DFT (PBEsol) run on MgMnRu4Ga2 [Immm] finished: net magnetic moment = 0.3 μB/atom
LDA+U run on FeAs₃O₇ [C222₁, No. 20] (remark: not the ground state) finished: net magnetic moment = 0.3 μB/atom
TM run on Pb2Cr3As2O2 [I-4m2], -3% biaxial strain in the (001) plane, other dimensions held finished: net magnetic moment = 0.4 μB/atom
AM05 run on FeAg₃F₇ [Cmmm, No. 65], +1.8% shear strain between [100] and [001] finished: net magnetic moment = 0.4 μB/atom
DFT (r2SCAN) run on Rh₄NiCu₅ [P3m1, No. 156], on the lattice of Co4NiCu5 finished: net magnetic moment = 0.1 μB/atom
DFT-LDA run on ZrV₂Te₄ [C2/m, No. 12] finished: net magnetic moment = 0.0 μB/atom
DFT-LDA run on RuCo₄ [I4/m, No. 87] finished: net magnetic moment = 0.7 μB/atom
rVV10 run on FeI3 [C2/m] finished: net magnetic moment = 0.2 μB/atom
HSEsol run on Ni₁₂In₃Sn [P4/mmm, No. 123] finished: net magnetic moment = 0.4 μB/atom
hybrid DFT (HSE06) run on PuCl₃ [P6₃/mmc, No. 194] finished: net magnetic moment = 1.2 μB/atom
HSE12 run on Pt₂PdCo₃ [P3m1, No. 156] finished: net magnetic moment = 1.3 μB/atom
DFT (r2SCAN) run on TaMnPd₆ [P4/mmm, No. 123] finished: net magnetic moment = 0.6 μB/atom